DFT results

DFT-r2SCAN predicts that an O atom (bonded to 1 In, 1 Ga and 1 Zn; 2.88 Å from the defect) at an O vacancy holding two H (charge +2; as one H on metal and a hydroxyl; the missing O was bonded to 2 In, 1 Ga and 1 Zn; nearest metals Ga at 1.9 Å, Zn at 2.1 Å, In at 2.3 Å, In at 2.5 Å and Zn at 3.3 Å) in a-InGaZnO$_{4}$ (cooling rate 3 K/ps) (remark: such values missed their lab check; a learned potential made the glass; the sign means little, as η is near 1) has a NQCC C_Q for ¹⁷O of 5.29 MHz and an asymmetry parameter of the nuclear quadrupole interaction of 0.93.
r²SCAN on HSE06 geometries predicts that substitutional palladium (Pd$_\text{Si}$) in c-elemental silicon (charge +1, spin 1/2, about C3v symmetry, nucleus: Si with 4 Si at 2.34 to 2.35 Å, 2.34 Å from the atom with the most spin, mean of 3 alike) has a net spin within the atom's Voronoi cell of 0.016 electrons.
transition-state theory on HSE06-D3(BJ)//r²SCAN+rVV10 gives (2,4-dimethylpentadienyl)(ethylcyclopentadienyl)ruthenium adsorbed on a full inhibitor layer of bis(dimethylamino)dimethylsilane (bound by SiMe2(NMe2)2 + H* → SiC4H12N* + C2H7N; 0.7 per nm²) on methylated amorphous SiO$_{2}$ with 2.8 × 10¹⁴ Si-CH$_{3}$/cm² and 1.4 × 10¹⁴ OH/cm² (SiOCH model) (surface cell area 1.45 nm², p = 10 Pa) (remark: not checked against measurements; one patch of a glass that a learned potential made; the slab may have a lower form; with estimated vibrations) a log10(equilibrium coverage) of the molecularly adsorbed species at 250 °C, as a fraction of sites and with reactions neglected of -7.9.
CCSD(T)//PBE0-D3(BJ) predicts that the gas-phase reaction SnMe3(OiPr) → SnMe3 + OiPr (remark: not checked against measurements) has a BDE_298 of 359.3 kJ mol⁻¹.
harmonic transition-state theory on RPBE//rev-vdW-DF2 gives the reaction NH3* + Cl* → NH2* + HCl* on Mo(110) precovered with 8.9 Cl per nm² (1.12 nm² cell) (remark: the layer rearranges into a higher form than its reference, and a lower one may exist; the barrier may be too high, as the path starts above the reactants' lowest state) a base-10 logarithm of the per-site forward rate constant in s⁻¹ at 200 °C and unit coverages of 6.4, a base-10 logarithm of the per-site forward rate constant in s⁻¹ at 300 °C and unit coverages of 7.6 and a base-10 logarithm of the per-site forward rate constant in s⁻¹ at 400 °C and unit coverages of 8.5.
LAK + Landauer transport gives the niobium–iridium interface formed by joining the bcc Nb(110) and fcc Ir(111) surfaces (stack order bottom → top, 5:6 coincidence-lattice match, strained by at most 0.6%, twist angle 19° between consecutive crystals' close-packed rows) (remark: the same calculation in r2SCAN missed its lab check; an idealized interface) a specific resistance of 0.837 fΩ m², a R̄ (incident from bottom Nb) of 60.3 %, a mean reflection coefficient for electrons arriving from the top Ir layer of 61.0 % and a Landauer conductance per unit area of 0.7246 ×10¹⁵ S/m².
harmonic transition-state theory on optB88-vdW//rev-vdW-DF2 gives the reaction IrCp(CO)2* → Ir(CO)2* + (Cp)* on Ir(111) (remark: the same calculation in rev-vdW-DF2 missed its lab check on barriers) a log10 k$_{fwd}$ (s⁻¹) at 200 °C of 8.7, a log10 k$_{fwd}$ (s⁻¹) at 300 °C of 9.5, a log10 k$_{fwd}$ (s⁻¹) at 400 °C of 10.0, a log10 k$_{b}$ (s⁻¹ per site, unit coverages) at 300 °C of 6.7 and a log10 of the reactive sticking probability at 300 °C of 0.0.
r²SCAN+rVV10 gives a shorted capacitor of polar (Pca21) HfO2 (001) between Pd(111) electrodes (8 cation planes thick, fcc Pd strained to fit the film, abrupt single-domain model, polarization counted from cubic fluorite, planes counted from the interface that the polarization points away from) (remark: not checked against measurements; the electrode is strained by up to 5.3%; an electrode reconstructed) an average atoms-in-molecules (AIM) charge per cation in cation layer 7 of 2.66 e and an average atoms-in-molecules (AIM) charge per cation in cation layer 8 of 2.46 e.
DFT-HSE06 gives As on O's site in monoclinic ZrO2 [P21/c] (charge +2, spin 1/2, on the O site with 3 Zr at a mean 2.09 Å, about C1 symmetry, nucleus: O with 1 As at 1.90 Å and 3 Zr at 2.21 to 2.24 Å, 1.9 Å from the atom with the most spin) (remark: this charge is never the stable one) a ¹⁷O A$_{iso}$ of -18.7 MHz, an anisotropic ¹⁷O hyperfine coupling constant b (A∥ = a + 2b) of -10.1 MHz, a nuclear quadrupole coupling constant of ¹⁷O of -4.64 MHz, a nuclear quadrupole coupling asymmetry η of 0.17, a net spin within the atom's Voronoi cell of 0.059 electrons and a PAW-sphere s spin population of the atom of 0.002 electrons.
DD-r²SCAN gives boron-site cobalt (Co$_\text{B}$) in cubic boron monoarsenide (total spin moment of 2 μB in the 0 charge state and 3 μB in the -1 charge state) (remark: such values missed their lab check) an emission linewidth at 0 K for electron capture by the 0 charge state of 0.11 eV and a free-to-bound emission linewidth at 0 K (hole capture in charge state -1) of 0.09 eV.
harmonic transition-state theory on optB88-vdW//rev-vdW-DF2 gives the bond-breaking step that turns adsorbed AlI$_{3}$ into adsorbed AlI$_{2}$ plus iodine adatom on Al/Sc-terminated Al$_{3}$Sc(111) (remark: the same calculation in rev-vdW-DF2 missed its lab check on barriers) a log10 k$_{fwd}$ (s⁻¹) at 200 °C of 10.3, a log10 k$_{fwd}$ (s⁻¹) at 300 °C of 10.6, a log10 k$_{fwd}$ (s⁻¹) at 400 °C of 10.9, a log10 k$_{b}$ (s⁻¹ per site, unit coverages) at 300 °C of 10.2 and a log10 of the reactive sticking probability at 300 °C of 0.0.
HISS gives the O$_{2}$ interstitial in amorphous In-Zn oxide with a cation ratio of In:Zn = 1:1 (at a site beside a void where it rests at charge 0 as a triplet O2 molecule, with O bonded to In at 2.39 Å, and O bonded to In at 2.64 Å) (remark: a learned potential made the glass; not checked against measurements, and a related check on crystals missed; one site in one model) a transition level (0/2−) below E$_{c}$ of 0.95 eV, an acceptor level (0/−) below E$_{c}$ of 1.06 eV and a double acceptor level (−/2−) below E$_{c}$ of 0.83 eV.
r²SCAN on r²SCAN+rVV10 geometries gives a surface Ru atom (bonded to 6 Al and 4 Ru, and to S of the adsorbate; 0.1 Å above the adsorbate-free surface's top heavy atom; one of 2 alike) beside intact adsorbed MeSH on clean RuAl(110) slab (coverage 1.00 × 10¹⁴ cm⁻²) (remark: at best metastable, as a reacted form is lower) a ground-state q$_{Bader}$(Ru) of -1.53 e and an atoms-in-molecules (AIM) charge on Ru with the core vacancy present and its charge counted of -1.41 e.
r²SCAN with spin–orbit coupling gives LuPd$_{2}$Si$_{2}$ [I4/mmm] (remark: not checked against measurements) a dimensionless electron–phonon coupling λ$_{el}$-ph of 0.422, an a-axis transport EPC constant of 0.474, a c-axis transport electron–phonon coupling constant of 0.423 and a logarithmic average phonon frequency ω$_{log}$ of 14.9 meV.
RPBE//rev-vdW-DF2 predicts that the reaction SiCl* + H* → HCl* + Si* on Co/Si-terminated CoSi(100) precovered with 16.2 Si per nm² (1.17 nm² cell) (remark: the surface itself rearranges; the layer rearranges into a lower form than its reference; the barrier may be far too high, as the path may not begin at the reactant's lowest pose; the layer is metastable) has a reverse activation barrier from the separately adsorbed products of 0.98 eV.
r²SCAN+rVV10 gives the reaction Zr(NMe2)4 → C8H23N4Zr* + H* (by C-H scission; Zr(NMe2)4 = tetrakis(dimethylamido)zirconium) at a full inhibitor layer of acetic acid (bound by AcOH → C2H3O2* + ½ H2; 6.7 per nm²) on Cu(111) (clean surface) (1.48 nm² periodic slab model) (remark: an unconfirmed saddle; the inhibitors move aside, over an unknown barrier) a net Bader charge of the reacting Cu atom at the TS of 0.24 e, a net Bader charge of the reacting C atom at the TS of 0.52 e and a net Bader charge of the reacting H atom at the TS of -0.15 e.